Simulation summary

At the r2SCAN+rVV10 level, Ba2LaGaSe5 [Cmc2_1, #36] shows a lanthanum electric field gradient (Vzz) of 1.68 ×10²¹ V/m², a La quadrupolar asymmetry parameter ηQ of 0.51, a magnitude of CQ(La) of 8.39 MHz, a position of the highest-frequency peak in the lanthanum NQR spectrum of 1.75 MHz, a gallium electric field gradient (Vzz) of -5.30 ×10²¹ V/m² and a Ga quadrupolar asymmetry parameter ηQ of 0.10.

At the r2SCAN level, YMn2AlC [Cmcm] shows an aluminum electric field gradient (Vzz) of -1.62 ×10²¹ V/m², an Al quadrupolar asymmetry parameter ηQ of 0.64, a magnitude of CQ(Al) of 5.73 MHz, a position of the highest-frequency peak in the aluminum NQR spectrum of 1.61 MHz, a carbon electric field gradient (Vzz) of -2.91 ×10²¹ V/m² and a C quadrupolar asymmetry parameter ηQ of 0.51.

At the r2SCAN+rVV10 level, C16H14CoN2O5 [P-1, #2] shows a cobalt electric field gradient (Vzz) of 12.3 ×10²¹ V/m², a Co quadrupolar asymmetry parameter ηQ of 0.41, a magnitude of CQ(Co) of 124 MHz and a position of the highest-frequency peak in the cobalt NQR spectrum of 26.2 MHz.

At the r2SCAN level, NaGd(SeO4)2 [P-1, #2] shows a sodium electric field gradient (Vzz) of 1.20 ×10²¹ V/m², a Na quadrupolar asymmetry parameter ηQ of 0.29, a magnitude of CQ(Na) of 3.02 MHz, a position of the highest-frequency peak in the sodium NQR spectrum of 1.53 MHz, a gadolinium electric field gradient (Vzz) of 15.2 ×10²¹ V/m² and a Gd quadrupolar asymmetry parameter ηQ of 0.65.

At the r2SCAN+rVV10 level, Na3Tl3CaBr8 [R-3m, #166] shows a sodium electric field gradient (Vzz) of 0.113 ×10²¹ V/m², a Na quadrupolar asymmetry parameter ηQ of 0.18, a magnitude of CQ(Na) of 0.283 MHz, a position of the highest-frequency peak in the sodium NQR spectrum of 0.142 MHz, a thallium electric field gradient (Vzz) of -6.41 ×10²¹ V/m² and a Tl quadrupolar asymmetry parameter ηQ of 0.15.

According to r2SCAN+U, Ca2CrNb2O8 [P-1, #2] has a chromium electric field gradient (Vzz) of 2.33 ×10²¹ V/m², a Cr quadrupolar asymmetry parameter ηQ of 0.82, a magnitude of CQ(Cr) of 8.46 MHz and a position of the highest-frequency peak in the chromium NQR spectrum of 4.68 MHz.

At the r2SCAN+rVV10 level, TlTaPS5 [C2/m, #12] shows a thallium electric field gradient (Vzz) of -9.77 ×10²¹ V/m², a Tl quadrupolar asymmetry parameter ηQ of 0.07, a tantalum electric field gradient (Vzz) of 26.2 ×10²¹ V/m², a Ta quadrupolar asymmetry parameter ηQ of 0.28, a magnitude of CQ(Ta) of 2007 MHz and a position of the highest-frequency peak in the tantalum NQR spectrum of 426 MHz.

At the r2SCAN level, Sr2AgSn3 [Fmmm, #69] shows a silver electric field gradient (Vzz) of 8.86 ×10²¹ V/m² and an Ag quadrupolar asymmetry parameter ηQ of 0.02.